Calculated properties

* tetragonal FeCo$_4$ [I4/m, no. 87]: r2SCAN, quasi-harmonic to first order mean linear thermal expansion coefficient at room temperature from r2SCAN 8.5 ×10⁻⁶ K⁻¹, average linear thermal expansion coefficient from 300 to 1000 K calculated with r2SCAN 9.2 ×10⁻⁶ K⁻¹, average Grüneisen parameter at room temperature (r2SCAN) 1.47, r2SCAN thermal pressure coefficient at room temperature 5.06 MPa/K
* orthorhombic magnesium germanium nitride [Pna2$_1$, no. 33]: r2SCAN+rVV10, quasi-harmonic to first order mean linear thermal expansion coefficient at room temperature from r2SCAN 4.1 ×10⁻⁶ K⁻¹, average linear thermal expansion coefficient from 300 to 1000 K calculated with r2SCAN 5.9 ×10⁻⁶ K⁻¹, average Grüneisen parameter at room temperature (r2SCAN) 0.82, r2SCAN thermal pressure coefficient at room temperature 1.97 MPa/K
* hexagonal Ti$_2$GaN [P6$_3$/mmc, no. 194]: r2SCAN, quasi-harmonic to first order mean linear thermal expansion coefficient at room temperature from r2SCAN 8.0 ×10⁻⁶ K⁻¹, average linear thermal expansion coefficient from 300 to 1000 K calculated with r2SCAN 9.3 ×10⁻⁶ K⁻¹, average Grüneisen parameter at room temperature (r2SCAN) 1.52, r2SCAN thermal pressure coefficient at room temperature 4.00 MPa/K, r2SCAN lattice thermal expansion coefficient (1/a)(da/dT) at room temperature 8.7 ×10⁻⁶ K⁻¹, α$_b$ (300 K, r2SCAN) 8.7 ×10⁻⁶ K⁻¹
* orthorhombic LaMn$_4$Si$_2$ [Cmmm, no. 65]: r2SCAN, quasi-harmonic to first order mean linear thermal expansion coefficient at room temperature from r2SCAN 9.4 ×10⁻⁶ K⁻¹, average linear thermal expansion coefficient from 300 to 1000 K calculated with r2SCAN 9.3 ×10⁻⁶ K⁻¹, average Grüneisen parameter at room temperature (r2SCAN) 0.97, r2SCAN thermal pressure coefficient at room temperature 2.15 MPa/K